Computed values

PBE+D4 gives Li<sub>3</sub>Zn (Fm-3m) a C44 of 21.41 GPa and a Poisson's ratio from the Hill-averaged bulk and shear moduli of 0.322. r2SCAN+D4 predicts that BiSbSeTe<sub>2</sub> (P2<sub>1</sub>/m) (+1.6% biaxial strain in the (010) plane) has a calculated direct band gap of 0.507 eV. MACE-MPA-0 (machine-learned potential) gives AlYLu2O6 (R32) a bulk modulus K of 126 GPa. GW (G0W0 from PBE) gives Sc<sub>2</sub>AlIn<sub>3</sub>N<sub>6</sub> (P1) a calculated band-gap energy of 2.44 eV. GGA-PBE gives a sheet of TaSnSe4 (-1% biaxial strain in its plane) an electron work function of 5.24 eV. GGA-PBE predicts that InGa<sub>3</sub>PAs<sub>3</sub> (Pmm2) (+1.5% uniaxial strain along [010]) has an a-axis length of 4.102 Å, a b-axis lattice constant of 8.319 Å, a cell parameter along the c axis of 5.767 Å, a density of 4.891 g cm⁻³, a mean NN distance of 2.473 Å and a min. In–1NN distance of 2.565 Å. revPBE gives HfTiN<sub>2</sub> (P4/mmm) (-1% biaxial strain in the (001) plane) an atomic volume of 10.8 Å^3/atom. GGA-PBEsol predicts that Sr<sub>2</sub>Ca<sub>2</sub>Sb<sub>2</sub>O (Imm2) has a lowest optical-branch frequency at the BZ center (negative for an imaginary mode) of 63.28 cm^-1.